DFT results

At the PET-MAD-S 1.6 (machine-learned potential) level, 3C-CSi [F-43m] (uniaxially strained by +3% along [110], zero transverse strain) shows an energy relative to the unstrained cell of 13.22 meV/atom and a uniaxial stress, positive in tension of 13.24 GPa. At the SevenNet-l3i5 (machine-learned potential) level, a sheet of S2Zr (+1.5% in-plane biaxial strain) shows an energy relative to the unstrained cell of 4.670 meV/atom and a mean in-plane stress, positive in tension of 1.223 N/m. According to DFT (PBE), a sheet of PtSe4Sn (-3% in-plane biaxial strain) has an energy relative to the unstrained cell of 20.45 meV/atom and a mean in-plane stress, positive in tension of -2.736 N/m. According to GFN1-xTB (tight binding), O2Ti-II (uniaxially strained by +1% along [001], zero transverse strain) has an energy relative to the unstrained cell of 0.831 meV/atom and a uniaxial stress, positive in tension of 2.847 GPa. According to DFT (LDA), a sheet of S2W (+3% in-plane biaxial strain) has an energy relative to the unstrained cell of 27.71 meV/atom and a mean in-plane stress, positive in tension of 5.136 N/m. At the PET-OMat-S (machine-learned potential) level, Ti4CN3 [C2/m] (+1.2% biaxial strain in the (001) plane) shows an energy relative to the unstrained cell of 4.644 meV/atom and a mean in-plane stress, positive in tension of 6.241 GPa. According to PET-OMat-S (machine-learned potential), tetragonal perovskite O3PbTi (biaxially strained by +1% in the (001) plane) (remark: doubtful: it relaxed to a cell whose proportions differ from the given one's by over 8%) has an energy relative to the unstrained cell of 1.405 meV/atom and a mean in-plane stress, positive in tension of 1.637 GPa. At the PET-OMat-S (machine-learned potential) level, a sheet of AlN (-1.6% in-plane biaxial strain) shows an energy relative to the unstrained cell of 14.42 meV/atom and a mean in-plane stress, positive in tension of -3.554 N/m. At the MEAM (force field) level, Co [Fm-3m] (biaxially strained by -0.5% in the (110) plane) shows an energy relative to the unstrained cell of 0.614 meV/atom and a mean in-plane stress, positive in tension of -1.786 GPa. At the MACE-MPA-0 (machine-learned potential) level, Al3AsP2 [P-3m1] (+3% (0001) biaxial strain, out-of-plane dimension fixed) shows an energy relative to the unstrained cell of 19.55 meV/atom and a mean in-plane stress, positive in tension of 5.770 GPa. According to PET-OMat-S (machine-learned potential), PbSeSnTe [P4/mmm] (-2% uniaxial strain parallel to [110]) has an energy relative to the unstrained cell of 4.501 meV/atom and a uniaxial stress, positive in tension of -2.360 GPa. According to EAM (force field), CoNiPt [Imm2] (+2% (001) biaxial strain, out-of-plane dimension fixed) has an energy relative to the unstrained cell of 12.63 meV/atom and a mean in-plane stress, positive in tension of 8.065 GPa. According to MEAM (force field), L12 Fe3Pt [Pm-3m] (biaxially strained by -1.2% in the (001) plane) has an energy relative to the unstrained cell of 1.768 meV/atom and a mean in-plane stress, positive in tension of -1.967 GPa. At the DFT (PBEsol) level, SeTe4Zn5 [Imm2] (biaxially strained by +0.75% in the (001) plane) shows an energy relative to the unstrained cell of 0.478 meV/atom and a mean in-plane stress, positive in tension of 0.506 GPa. At the SevenNet-l3i5 (machine-learned potential) level, SnPbZr2O6 [Pmm2] (+1.5% uniaxial strain along [010], other dimensions held) shows an energy relative to the unstrained cell of 2.079 meV/atom and a uniaxial stress, positive in tension of 2.880 GPa. At the rigid-ion Morse (force field) level, AlO3Sc [C2/m] (biaxially strained by +4.5% in the (001) plane) shows an energy relative to the unstrained cell of 46.09 meV/atom and a mean in-plane stress, positive in tension of 14.18 GPa. At the rigid-ion Morse (force field) level, α-quartz GeO2 (+0.75% uniaxial strain parallel to [1-100]) shows an energy relative to the unstrained cell of 0.119 meV/atom and a uniaxial stress, positive in tension of 0.316 GPa. According to PET-MAD-S 1.6 (machine-learned potential), γ-Bi2Pt (biaxially strained by +2.4% in the (0001) plane) has an energy relative to the unstrained cell of 4.952 meV/atom and a mean in-plane stress, positive in tension of 1.004 GPa. According to SevenNet-l3i5 (machine-learned potential), PbGe2SiO8 [C2] (+0.5% uniaxial strain along [100]) has an energy relative to the unstrained cell of 0.024 meV/atom and a uniaxial stress, positive in tension of 0.093 GPa. According to DFT (r2SCAN), AlGaIn2Sb4 [P-4m2] (uniaxially strained by +3% along [001], zero transverse strain) has an energy relative to the unstrained cell of 6.486 meV/atom and a uniaxial stress, positive in tension of 2.158 GPa. At the DFT (PBE) level, C2Na2Pd [P-3m1] (biaxially strained by +2% in the (0001) plane) shows an energy relative to the unstrained cell of 1.761 meV/atom and a mean in-plane stress, positive in tension of 1.171 GPa. According to PET-MAD-S 1.6 (machine-learned potential), Re2N3F3 [C2] (+0.75% uniaxial strain along [001]) has an energy relative to the unstrained cell of 0.270 meV/atom and a uniaxial stress, positive in tension of 0.892 GPa. At the GFN1-xTB (tight binding) level, SiGe [R-3m] (+1% uniaxial strain along [11-20]) shows an energy relative to the unstrained cell of 0.771 meV/atom and a uniaxial stress, positive in tension of 1.063 GPa. According to PET-MAD-S 1.6+D3(BJ) (machine-learned potential), a sheet of WSTe (+1% biaxial strain in its plane) has an energy relative to the unstrained cell of 2.937 meV/atom and a mean in-plane stress, positive in tension of 1.407 N/m.